Computed values

According to r²SCAN, O-site N in amorphous In-Zn mixed oxide ([In]:[Zn] = 1:1) (at an O site originally bonded to Zn at 1.96 Å, In at 2.09 Å, In at 2.14 Å, Zn at 2.22 Å, Fermi level at the conduction band minimum, against ½N2 and ½O2) (remark: a learned potential made the glass; not checked against measurements, and a related check on crystals missed; one site in one model; includes a lasting rearrangement of the glass) has a formation energy (charge +1) of 4.72 eV. According to r2SCAN+rVV10, titanium-doped Hf₀.₅Zr₀.₅O₂, orthorhombic, space group Pbcn (No. 60), 6.25% cation-site doping (clamped to the polar phase's (111) plane at +3% biaxial strain, in its own lowest orientation, one quasi-random Hf15Zr15Ti2O64 cell) has an effective coordination number of O of 2.9 and a mean bond length of O of 2.086 Å. According to scalar-relativistic r2SCAN, an isolated pair of neutral I and Tl atoms (lowest electronic state found, positive if the Tl end is positive) has a dipole moment (0.9 Å apart) of -0.04 D, a dipole moment (1 Å apart) of -1.56 D, a dipole moment (1.1 Å apart) of -2.26 D, a dipole moment (1.2 Å apart) of -2.45 D, a dipole moment (1.3 Å apart) of -2.41 D and a dipole moment (1.4 Å apart) of -2.31 D. According to a collision-limit estimate on r2SCAN-D4//PBE0-D3(BJ), the gas-phase reaction Ge(SiH3)Cl3 → Ge(SiH3)Cl2 + Cl (remark: not checked against measurements) has a log10 of an upper bound on the high-pressure rate constant in s⁻¹ (200 °C) of -23.1, a log10 of an upper bound on the high-pressure rate constant in s⁻¹ (300 °C) of -16.0 and a log10 of an upper bound on the high-pressure rate constant in s⁻¹ (400 °C) of -11.0.